RbSnPS₄ (P2₁/m, no. 11) was studied in r²SCAN+rVV10, where its E_above_hull equals 13 meV atom⁻¹, its crystal binding energy relative to isolated atoms equals 3.63 eV/atom, its ρ equals 3.37 g/cm³ and its formation enthalpy with spin-orbit coupling equals -0.746 eV/atom.
Within DFT (r2SCAN), Nb₆MoZn (I4/mmm, no. 139) is found to have a niobium 4d density of states at the Fermi energy per eV per niobium atom of 1.14, a molybdenum 4d density of states at the Fermi energy per eV per molybdenum atom of 0.65 and a zinc 3d density of states at the Fermi energy per eV per zinc atom of 0.046.
Within DFT (r2SCAN), Y₇Rh₂S₂ (Imm2, no. 44) is found to have a R(450 nm) of 35 %, a R(550 nm) of 39 %, a R(633 nm) of 47 % and a R(650 nm) of 48 %.
Within DFT (r2SCAN), Pd₅Pt₇ (C2/m, no. 12) is found to have a 4d-projected electron count per Pd site in the occupied bands of 9.2, a centre of gravity of the occupied Pd 4d states with respect to the Fermi energy of -2.76 eV, a 5d-projected electron count per Pt site in the occupied bands of 8.9 and a centre of gravity of the occupied Pt 5d states with respect to the Fermi energy of -3.23 eV.